Relaxed structures from a DFT study of Ir(cod) adsorbed on Ir(100)

They can include metastable forms and reference structures, such as a clean host or a free molecule. Learned potentials proposed many of the starting structures, and made any amorphous part.

A slab (C8H12Ir81), relaxed in rev-vdW-DF2 with the first 48 atoms held:
101
Lattice="10.9144 0 0 0 10.9144 0 0 0 27.5" pbc="T T F"
Ir 0 0 6
Ir 2.729 0 6
Ir 5.457 0 6
Ir 8.186 0 6
Ir 0 2.729 6
Ir 2.729 2.729 6
Ir 5.457 2.729 6
Ir 8.186 2.729 6
Ir 0 5.457 6
Ir 2.729 5.457 6
Ir 5.457 5.457 6
Ir 8.186 5.457 6
Ir 0 8.186 6
Ir 2.729 8.186 6
Ir 5.457 8.186 6
Ir 8.186 8.186 6
Ir 1.364 1.364 7.929
Ir 4.093 1.364 7.929
Ir 6.822 1.364 7.929
Ir 9.55 1.364 7.929
Ir 1.364 4.093 7.929
Ir 4.093 4.093 7.929
Ir 6.822 4.093 7.929
Ir 9.55 4.093 7.929
Ir 1.364 6.822 7.929
Ir 4.093 6.822 7.929
Ir 6.822 6.822 7.929
Ir 9.55 6.822 7.929
Ir 1.364 9.55 7.929
Ir 4.093 9.55 7.929
Ir 6.822 9.55 7.929
Ir 9.55 9.55 7.929
Ir 0 0 9.859
Ir 2.729 0 9.859
Ir 5.457 0 9.859
Ir 8.186 0 9.859
Ir 0 2.729 9.859
Ir 2.729 2.729 9.859
Ir 5.457 2.729 9.859
Ir 8.186 2.729 9.859
Ir 0 5.457 9.859
Ir 2.729 5.457 9.859
Ir 5.457 5.457 9.859
Ir 8.186 5.457 9.859
Ir 0 8.186 9.859
Ir 2.729 8.186 9.859
Ir 5.457 8.186 9.859
Ir 8.186 8.186 9.859
Ir 1.367 1.367 11.829
Ir 4.105 1.352 11.802
Ir 6.825 1.362 11.818
Ir 9.55 1.365 11.819
Ir 1.364 4.093 11.819
Ir 4.092 4.09 11.828
Ir 6.821 4.093 11.825
Ir 9.551 4.095 11.828
Ir 1.361 6.819 11.829
Ir 4.093 6.821 11.819
Ir 6.818 6.824 11.818
Ir 9.538 6.834 11.802
Ir 4.095 9.547 11.818
Ir 1.364 9.55 11.825
Ir 6.822 9.55 11.82
Ir 9.548 9.554 11.818
Ir 2.736 0.005 13.637
Ir 5.456 0.001 13.64
Ir 8.187 0.001 13.642
Ir 5.452 2.721 13.637
Ir 8.184 2.728 13.64
Ir 5.459 5.458 13.64
Ir 8.191 5.465 13.637
Ir 2.729 8.187 13.641
Ir 5.456 8.185 13.642
Ir 8.187 8.185 13.64
Ir 10.907 8.181 13.637
Ir -0.001 10.913 13.641
Ir 2.732 2.731 13.676
Ir 10.899 2.715 13.683
Ir 2.743 5.471 13.683
Ir 10.911 5.455 13.676
Ir 1.365 4.093 15.47
H 2.172 1.634 16.373
H 0.551 6.545 16.383
H 3.754 3.421 16.566
H 9.878 4.758 16.55
C 1.844 2.523 16.926
C 0.872 5.651 16.933
C 2.792 3.571 17.067
C 10.836 4.604 17.058
H 10.879 1.618 17.286
H 2.744 6.559 17.325
C 0.652 2.293 17.822
C 2.053 5.875 17.844
C 10.818 3.59 18.189
C 2.802 4.577 18.205
H 9.771 3.343 18.423
H 3.847 4.824 18.445
H 0.967 1.754 18.736
H 1.726 6.403 18.762
H 0.325 4.041 19.099
H 2.377 4.118 19.11

A slab (C8H12Ir81), relaxed in rev-vdW-DF2 with the first 48 atoms held:
101
Lattice="10.9144 0 0 0 10.9144 0 0 0 27.5" pbc="T T F"
Ir 0 0 6
Ir 2.729 0 6
Ir 5.457 0 6
Ir 8.186 0 6
Ir 0 2.729 6
Ir 2.729 2.729 6
Ir 5.457 2.729 6
Ir 8.186 2.729 6
Ir 0 5.457 6
Ir 2.729 5.457 6
Ir 5.457 5.457 6
Ir 8.186 5.457 6
Ir 0 8.186 6
Ir 2.729 8.186 6
Ir 5.457 8.186 6
Ir 8.186 8.186 6
Ir 1.364 1.364 7.929
Ir 4.093 1.364 7.929
Ir 6.822 1.364 7.929
Ir 9.55 1.364 7.929
Ir 1.364 4.093 7.929
Ir 4.093 4.093 7.929
Ir 6.822 4.093 7.929
Ir 9.55 4.093 7.929
Ir 1.364 6.822 7.929
Ir 4.093 6.822 7.929
Ir 6.822 6.822 7.929
Ir 9.55 6.822 7.929
Ir 1.364 9.55 7.929
Ir 4.093 9.55 7.929
Ir 6.822 9.55 7.929
Ir 9.55 9.55 7.929
Ir 0 0 9.859
Ir 2.729 0 9.859
Ir 5.457 0 9.859
Ir 8.186 0 9.859
Ir 0 2.729 9.859
Ir 2.729 2.729 9.859
Ir 5.457 2.729 9.859
Ir 8.186 2.729 9.859
Ir 0 5.457 9.859
Ir 2.729 5.457 9.859
Ir 5.457 5.457 9.859
Ir 8.186 5.457 9.859
Ir 0 8.186 9.859
Ir 2.729 8.186 9.859
Ir 5.457 8.186 9.859
Ir 8.186 8.186 9.859
Ir 1.361 1.365 11.808
Ir 4.095 1.363 11.818
Ir 6.827 1.353 11.809
Ir 9.548 1.359 11.808
Ir 1.38 4.105 11.84
Ir 4.094 4.101 11.846
Ir 6.829 4.083 11.805
Ir 9.554 4.088 11.809
Ir 1.373 6.817 11.844
Ir 4.085 6.82 11.828
Ir 6.818 6.82 11.825
Ir 9.547 6.821 11.813
Ir 1.363 9.549 11.81
Ir 4.092 9.546 11.816
Ir 6.823 9.547 11.817
Ir 9.546 9.552 11.808
Ir 8.191 0.001 13.638
Ir 2.724 2.686 13.642
Ir 5.477 2.719 13.628
Ir 8.187 2.725 13.634
Ir 10.901 2.719 13.632
Ir 8.19 5.448 13.633
Ir 10.887 5.449 13.634
Ir 8.195 8.189 13.635
Ir 10.905 8.194 13.627
Ir -0.001 10.913 13.637
Ir 2.721 10.91 13.631
Ir 5.459 10.911 13.634
Ir 5.486 5.461 13.675
Ir 2.692 8.22 13.678
Ir 5.49 8.204 13.706
Ir 2.68 5.393 13.812
Ir 4.156 6.963 15.438
H 2.595 3.61 15.766
H 4.805 4.346 15.855
C 2.712 4.725 15.9
H 0.669 7.039 16.016
H 0.633 4.769 16.438
C 4.101 5.039 16.354
H 2.278 8.7 16.436
C 2.544 7.681 16.75
C 1.575 5.233 16.779
C 1.352 6.759 16.84
C 3.76 7.532 17.475
H 4.352 8.444 17.626
H 1.758 4.834 17.795
C 4.484 5.152 17.828
H 0.801 7.001 17.771
H 5.585 5.161 17.866
H 4.162 4.239 18.365
C 3.946 6.423 18.498
H 2.983 6.229 18.997
H 4.641 6.758 19.282

A slab (C8H12Ir81), relaxed in rev-vdW-DF2 with the first 48 atoms held:
101
Lattice="10.9144 0 0 0 10.9144 0 0 0 27.5" pbc="T T F"
Ir 0 0 6
Ir 2.729 0 6
Ir 5.457 0 6
Ir 8.186 0 6
Ir 0 2.729 6
Ir 2.729 2.729 6
Ir 5.457 2.729 6
Ir 8.186 2.729 6
Ir 0 5.457 6
Ir 2.729 5.457 6
Ir 5.457 5.457 6
Ir 8.186 5.457 6
Ir 0 8.186 6
Ir 2.729 8.186 6
Ir 5.457 8.186 6
Ir 8.186 8.186 6
Ir 1.364 1.364 7.929
Ir 4.093 1.364 7.929
Ir 6.822 1.364 7.929
Ir 9.55 1.364 7.929
Ir 1.364 4.093 7.929
Ir 4.093 4.093 7.929
Ir 6.822 4.093 7.929
Ir 9.55 4.093 7.929
Ir 1.364 6.822 7.929
Ir 4.093 6.822 7.929
Ir 6.822 6.822 7.929
Ir 9.55 6.822 7.929
Ir 1.364 9.55 7.929
Ir 4.093 9.55 7.929
Ir 6.822 9.55 7.929
Ir 9.55 9.55 7.929
Ir 0 0 9.859
Ir 2.729 0 9.859
Ir 5.457 0 9.859
Ir 8.186 0 9.859
Ir 0 2.729 9.859
Ir 2.729 2.729 9.859
Ir 5.457 2.729 9.859
Ir 8.186 2.729 9.859
Ir 0 5.457 9.859
Ir 2.729 5.457 9.859
Ir 5.457 5.457 9.859
Ir 8.186 5.457 9.859
Ir 0 8.186 9.859
Ir 2.729 8.186 9.859
Ir 5.457 8.186 9.859
Ir 8.186 8.186 9.859
Ir 1.362 1.361 11.818
Ir 4.094 1.364 11.825
Ir 6.824 1.368 11.819
Ir 9.55 1.364 11.82
Ir 1.354 4.081 11.803
Ir 4.09 4.095 11.829
Ir 6.822 4.093 11.819
Ir 9.547 4.09 11.819
Ir 1.366 6.819 11.827
Ir 4.093 6.822 11.819
Ir 6.821 6.825 11.829
Ir 9.549 6.821 11.825
Ir 1.366 9.548 11.819
Ir 4.096 9.546 11.829
Ir 6.835 9.563 11.802
Ir 9.554 9.553 11.818
Ir 2.728 0.002 13.64
Ir 8.185 -0.001 13.64
Ir 0.002 2.729 13.64
Ir 2.721 2.731 13.637
Ir 5.458 2.728 13.641
Ir 8.186 2.729 13.642
Ir 0.006 5.45 13.637
Ir 8.187 5.457 13.641
Ir 8.182 8.194 13.637
Ir 10.912 8.187 13.64
Ir 0.002 10.913 13.642
Ir 5.464 10.908 13.636
Ir 2.726 5.455 13.675
Ir 5.466 5.45 13.684
Ir 2.708 8.2 13.682
Ir 5.463 8.182 13.677
Ir 4.096 6.827 15.473
H 4.752 9.366 16.286
H 1.633 6.112 16.403
H 3.307 4.408 16.467
H 6.357 7.632 16.714
C 4.405 8.5 16.861
C 3.544 5.344 16.988
C 2.542 6.351 16.966
H 2.478 9.362 17.004
C 5.362 7.493 17.151
H 5.409 4.545 17.597
C 3.132 8.738 17.635
C 4.645 5.222 18.012
C 2.384 7.441 18.011
H 1.313 7.67 18.116
C 5.3 6.574 18.357
H 3.351 9.336 18.542
H 6.323 6.396 18.719
H 4.259 4.732 18.926
H 2.718 7.067 18.99
H 4.763 7.071 19.177

A slab (C8H12Ir81), relaxed in rev-vdW-DF2 with the first 48 atoms held:
101
Lattice="10.9144 0 0 0 10.9144 0 0 0 27.5" pbc="T T F"
Ir 0 0 6
Ir 2.729 0 6
Ir 5.457 0 6
Ir 8.186 0 6
Ir 0 2.729 6
Ir 2.729 2.729 6
Ir 5.457 2.729 6
Ir 8.186 2.729 6
Ir 0 5.457 6
Ir 2.729 5.457 6
Ir 5.457 5.457 6
Ir 8.186 5.457 6
Ir 0 8.186 6
Ir 2.729 8.186 6
Ir 5.457 8.186 6
Ir 8.186 8.186 6
Ir 1.364 1.364 7.929
Ir 4.093 1.364 7.929
Ir 6.822 1.364 7.929
Ir 9.55 1.364 7.929
Ir 1.364 4.093 7.929
Ir 4.093 4.093 7.929
Ir 6.822 4.093 7.929
Ir 9.55 4.093 7.929
Ir 1.364 6.822 7.929
Ir 4.093 6.822 7.929
Ir 6.822 6.822 7.929
Ir 9.55 6.822 7.929
Ir 1.364 9.55 7.929
Ir 4.093 9.55 7.929
Ir 6.822 9.55 7.929
Ir 9.55 9.55 7.929
Ir 0 0 9.859
Ir 2.729 0 9.859
Ir 5.457 0 9.859
Ir 8.186 0 9.859
Ir 0 2.729 9.859
Ir 2.729 2.729 9.859
Ir 5.457 2.729 9.859
Ir 8.186 2.729 9.859
Ir 0 5.457 9.859
Ir 2.729 5.457 9.859
Ir 5.457 5.457 9.859
Ir 8.186 5.457 9.859
Ir 0 8.186 9.859
Ir 2.729 8.186 9.859
Ir 5.457 8.186 9.859
Ir 8.186 8.186 9.859
Ir 1.358 1.368 11.806
Ir 4.103 1.368 11.809
Ir 6.824 1.363 11.815
Ir 9.548 1.362 11.814
Ir 1.357 4.098 11.831
Ir 4.102 4.082 11.805
Ir 6.828 4.088 11.812
Ir 9.556 4.096 11.831
Ir 1.363 6.813 11.833
Ir 4.109 6.817 11.806
Ir 6.825 6.824 11.832
Ir 9.55 6.822 11.835
Ir 1.357 9.543 11.828
Ir 6.821 9.549 11.822
Ir 4.098 9.559 11.809
Ir 9.552 9.551 11.826
Ir 2.727 0.024 13.628
Ir 5.46 0.006 13.639
Ir 8.187 0.002 13.642
Ir 10.913 0.012 13.643
Ir 2.73 2.718 13.627
Ir 5.463 2.73 13.639
Ir 8.187 2.723 13.639
Ir 10.911 2.712 13.645
Ir 8.168 5.448 13.64
Ir 2.769 8.258 13.641
Ir 2.759 5.411 13.668
Ir 5.476 5.463 13.707
Ir 10.909 5.462 13.709
Ir 0.012 8.173 13.701
Ir 5.473 8.207 13.692
Ir 8.185 8.193 13.652
Ir 3.926 6.727 15.412
H 1.739 7.302 15.39
C 0.656 7.474 15.604
C 0.151 6.074 15.777
H 1.761 4.592 15.933
H 10.029 6.062 16.159
H 2.348 9.735 16.253
C 1.065 5.134 16.596
H 0.017 9.344 16.555
C 0.658 8.472 16.762
H 0.428 4.354 17.046
C 2.091 8.984 17.028
C 3.235 7.987 17.101
H 4.183 8.486 17.349
C 3.183 6.59 17.415
C 1.931 5.755 17.729
H 0.237 7.991 17.661
H 4.07 6.219 17.952
H 2.094 9.545 17.982
H 2.285 4.893 18.315
H 1.291 6.34 18.411
